{"compound": "Na2HgSnCl6", "space_group": "R3", "method": "evGW0@r2SCAN", "calculated energy gap [eV]": 3.37}
{"compound": "SiPd2", "space_group": "I4/mmm", "system": "+3.38% shear strain between [100] and [001]", "method": "SCAN", "calculated energy gap [eV]": 0.00, "observed": "unstrained SiPd2 (P-62m): band gap 0 eV (a metal, no gap)"}
{"compound": "AlSn2TaO6", "space_group": "Fm-3m", "method": "DFT (PBEsol)", "lowest zone-centre optic mode frequency (negative when imaginary) [cm⁻¹]": -119.1, "strong-absorption edge at α = 10 × 10⁴ cm⁻¹ [eV]": 3.003, "spectral reflectance at 589 nm [%]": 27.21, "refractive index n (λ = 589 nm)": 3.153, "refractive index n (λ = 193 nm)": 1.497, "imaginary refractive index (193 nm)": 2.143}
{"compound": "ZrFeCo4", "space_group": "F-43m", "system": "-1.2% biaxial strain in the (001) plane", "method": "HSE06 hybrid DFT", "calculated energy gap [eV]": 0.00}
{"compound": "C10Br8N2", "space_group": "P21/c", "system": "at 3 GPa", "method": "r2SCAN+D3(BJ)", "volume per atom [A^3/atom]": 17.6}
{"compound": "MgLa2Li3Al4", "space_group": "P-4m2", "method": "DFT (PBEsol)", "average DOS within approximately ±0.2 eV of the Fermi level [states/eV per atom]": 0.815}
{"compound": "Cr2Ni21B6", "space_group": "Fm-3m", "method": "DFT (PBE)", "volume per atom [A^3/atom]": 9.8}
{"compound": "AlSe", "system": "sheet, +1% biaxial strain in its plane", "method": "MACE-MPA-0 (machine-learned potential)", "remark": "without LO-TO splitting", "top zone-centre optical mode [cm⁻¹]": 417}
{"compound": "Bi2SbTe3", "space_group": "P-3m1", "system": "-1.5% uniaxial strain along [0001]", "method": "HSE06+D3(BJ)", "calculated energy gap [eV]": 0.00}
{"compound": "MgZn4SSe4", "space_group": "R3m", "system": "+0.75% biaxial strain in the (10-10) plane", "method": "MACE-MPA-0 (machine-learned potential)", "volume per atom [A^3/atom]": 23.9}
{"compound": "Mg5HgS4Se2", "space_group": "P3m1", "system": "-4.5% biaxial strain in the (11-20) plane", "method": "WC", "volume per atom [A^3/atom]": 23.8}
{"compound": "Mg2PtPd3", "space_group": "Cmmm", "system": "+2.25% biaxial strain in the (001) plane, other dimensions held", "method": "PET-OMat-S (machine-learned potential)", "energy difference ΔE with respect to the unstrained lattice [meV atom⁻¹]": 12.26, "average of the two in-plane principal stresses (tension taken as positive) [GPa]": 5.212}
{"compound": "Ta2FeIr3", "space_group": "Cmmm", "method": "r2SCAN+rVV10", "average DOS within approximately ±0.2 eV of the Fermi level [states/eV per atom]": 0.407}
{"compound": "MnPt7Si2", "space_group": "I4/mmm", "system": "-1% uniaxial strain along [001]", "method": "PET-OMat-S (machine-learned potential)", "volume per atom [A^3/atom]": 15.5}
{"compound": "In5Ga3As8", "space_group": "C2/m", "method": "OFR2", "remark": "doubtful", "average DOS within approximately ±0.4 eV of the Fermi level [states/eV per atom]": 0.491}
{"compound": "Na2OsCl6", "space_group": "R-3", "system": "-1.5% biaxial strain in the (0001) plane", "method": "optPBE-vdW", "volume per atom [A^3/atom]": 23.8}
{"compound": "Na2ScCoO4", "space_group": "P2/m", "method": "HSE12s", "conduction-band effective mass [mₑ]": 1.01}
{"compound": "La5ScAs6", "space_group": "C2/m", "method": "HSE06 hybrid DFT", "calculated energy gap [eV]": 0.00}
{"compound": "C7H3F2N", "space_group": "P21/m", "method": "r2SCAN+D3(BJ)", "cell length b [Å]": 7.483, "cell length c [Å]": 10.67, "mass density [g/cm^3]": 1.574, "average nearest-neighbor distance [Å]": 1.197, "lattice parameter β (conventional cell) [deg]": 93.01}
{"compound": "Co2Pt2Cu3", "space_group": "I4mm", "method": "r2SCAN+rVV10", "remark": "doubtful: it includes the strain energy of another functional's geometry", "heat of formation [eV atom⁻¹]": -0.02}
{"compound": "Ca2PH", "space_group": "P4/nmm", "method": "DFT (PBEsol)", "bulk modulus [GPa]": 55}
{"compound": "GaAl5P4As2", "space_group": "Cm", "method": "r2SCAN meta-GGA", "heat of formation [eV atom⁻¹]": -0.66}
{"compound": "ScIn2S4", "space_group": "R-3m", "method": "MGGAC", "calculated energy gap [eV]": 0.00}
{"compound": "Rb2FeSe2O6", "space_group": "R-3m", "system": "on the lattice of K2FeSe2O6", "method": "r2SCAN meta-GGA", "calculated energy gap [eV]": 1.01}